Simulation summary

With M08-HX, we obtain for PtS (space group P42/mmc, no. 131) (biaxially strained by -2.4% in the (110) plane, cell otherwise fixed) a theoretical direct band gap of 4.751 eV. Experiment gives PtS (tetragonal, B17, P42/mmc) a band gap of 0.64 eV (polycrystal, thermal gap, p-type).